{"compound": "monoclinic ZrO2", "space_group": "P21/c", "system": "Ga on Zr's site next to Ti on Zr's site, charge 0, spin 1/2, about C1 symmetry", "method": "PBEsol on HSE06 geometries", "remark": "a lower, rearranged state exists", "total spin population on the Ga atoms [electrons]": 0.00, "total spin population on the O atoms [electrons]": 1.04, "total spin population on the Ti atoms [electrons]": -0.03, "total spin population on the Zr atoms [electrons]": -0.01}
{"compound": "3C-gallium monophosphide", "system": "Si_{Ga}–Te_{P} complex, charge state +1, total spin 1/2, approximate point group C3v", "method": "DFT-HSE06", "remark": "this charge is never the stable one", "total spin population on the Ga atoms [electrons]": 0.28, "total spin population on the P atoms [electrons]": 0.27, "total spin population on the Si atoms [electrons]": 0.41, "total spin population on the Te atoms [electrons]": 0.04}
{"compound": "wurtzite GaN", "space_group": "P63mc", "system": "Mn on Ga's site next to a vacancy of Ga, charge -3, spin 2, about Cs symmetry", "method": "PBEsol on HSE06 geometries", "remark": "may be spin-contaminated", "total spin population on the Ga atoms [electrons]": 0.16, "total spin population on the Mn atoms [electrons]": 3.62, "total spin population on the N atoms [electrons]": 0.22}
{"compound": "rock-salt magnesium monoxide", "system": "Ga_{Mg}–N_{O} complex, +1 charge state, S = 1/2, near-C2v symmetry", "method": "DD-PBE0 on HSE06 geometries", "total spin population on the Ga atoms [electrons]": -0.01, "total spin population on the Mg atoms [electrons]": 0.06, "total spin population on the N atoms [electrons]": 0.81, "total spin population on the O atoms [electrons]": 0.14}
{"compound": "indium gallium zinc oxide (InGaZnO4)", "space_group": "No. 10", "system": "Hf_{In}–Zn_{Ga} complex, row-ordered Ga/Zn, charge state +1, S = 1/2, at the In site coordinated by 6 O (average distance 2.19 Å), approximately Cs symmetry", "method": "DD-PBE0 on HSE06 geometries", "total spin population on the Ga atoms [electrons]": -0.01, "total spin population on the Hf atoms [electrons]": 0.00, "total spin population on the In atoms [electrons]": 0.00, "total spin population on the O atoms [electrons]": 1.01, "total spin population on the Zn atoms [electrons]": 0.00}